Computed values

Formula	Space group	Method	Remark	Result
AsNaS$_{2}$	C2/c, monoclinic	TASK	-	hole effective mass m$_{h}$* harmonically averaged over directions 0.829 m0
Y3CuPbS7	P63	r2SCAN meta-GGA	-	hole effective mass m$_{h}$* harmonically averaged over directions 0.933 m0
ordered HfS$_{0.5}$Se$_{1.5}$	Pm, monoclinic	r2SCAN meta-GGA	-	hole effective mass m$_{h}$* harmonically averaged over directions 0.291 m0
O$_{2}$SSc$_{2}$	P$\bar{3}$m1, trigonal	DFT (PBEsol)	-	hole effective mass m$_{h}$* harmonically averaged over directions 0.681 m0; polycrystalline shear modulus in the Voigt-Reuss-Hill approximation 78.65 GPa; aggregate Young's modulus Y (VRH) 200.6 GPa; elastic stiffness constant C$_{11}$ 244.3 GPa; elastic stiffness constant C$_{12}$ 107.8 GPa
InLi$_{5}$O$_{4}$	C2/m, monoclinic	v2-sregTM	-	hole effective mass m$_{h}$* harmonically averaged over directions 1.059 m0
AgAuN$_{4}$Te$_{2}$	P$\bar{1}$, triclinic	rVV10	doubtful	hole effective mass m$_{h}$* harmonically averaged over directions 2.170 m0
CsRbLi4F6	Cmmm	HSE06 hybrid DFT	doubtful	hole effective mass m$_{h}$* harmonically averaged over directions 1.282 m0
Rb2LaYO4	P2/m	r2SCAN meta-GGA	-	hole effective mass m$_{h}$* harmonically averaged over directions 1.145 m0; highest Γ-point phonon frequency of the simulation cell 480.8 cm-1
Na2AlInH8	Amm2	DFT (PBEsol)	doubtful	hole effective mass m$_{h}$* harmonically averaged over directions 1.256 m0
BiGaO$_{3}$	Pmc2$_{1}$, orthorhombic	r2SCAN meta-GGA	-	hole effective mass m$_{h}$* harmonically averaged over directions 1.080 m0
GeMg$_{2}$O$_{6}$Sn	C2/m, monoclinic	r2SCAN-L	doubtful	hole effective mass m$_{h}$* harmonically averaged over directions 1.964 m0
BiNaSSe	R3m, rhombohedral	DFT (PBEsol)	doubtful	hole effective mass m$_{h}$* harmonically averaged over directions 0.723 m0
ordered Cd$_{0.2}$Mg$_{0.8}$O	I$\bar{4}$m2, tetragonal	DFT-LDA	doubtful	hole effective mass m$_{h}$* harmonically averaged over directions 1.443 m0
Mg5Sn3Se8	R-3m	r2SCAN meta-GGA	-	hole effective mass m$_{h}$* harmonically averaged over directions 0.554 m0
AlBr$_{4}$Cl$_{2}$Lu	C2, monoclinic	rVV10	doubtful	hole effective mass m$_{h}$* harmonically averaged over directions 1.518 m0
Tl2ZrBr5I	I4mm	DFT (PBEsol)	-	hole effective mass m$_{h}$* harmonically averaged over directions 0.924 m0
Ba$_{3}$LaO$_{9}$Y$_{3}$	R3, rhombohedral	DFT (PBEsol)	doubtful	hole effective mass m$_{h}$* harmonically averaged over directions 1.647 m0
TlHSiF6	P1	r2SCAN meta-GGA	doubtful	hole effective mass m$_{h}$* harmonically averaged over directions 2.771 m0
CaMg2Al2Se6	P1	optB86b-vdW	-	hole effective mass m$_{h}$* harmonically averaged over directions 1.492 m0
K$_{2}$O$_{6}$TeTi	Fm$\bar{3}$m, cubic	DFT (PBEsol)	doubtful	hole effective mass m$_{h}$* harmonically averaged over directions 1.246 m0
FSSr	C2/m, monoclinic	WC	-	hole effective mass m$_{h}$* harmonically averaged over directions 2.532 m0
N$_{7}$PSn$_{4}$	R3, rhombohedral	r2SCAN meta-GGA	-	hole effective mass m$_{h}$* harmonically averaged over directions 0.502 m0; enthalpy of mixing ΔH$_{mix}$ from the Pa$\bar{3}$ end members SnN$_{2}$ and SnP$_{2}$ 127.3 meV atom⁻¹
AuBr$_{7}$PbSn	P1, triclinic	vdW-DF-cx	doubtful	hole effective mass m$_{h}$* harmonically averaged over directions 1.162 m0
Rb2LuGaBr6	R-3	WC	doubtful	hole effective mass m$_{h}$* harmonically averaged over directions 0.779 m0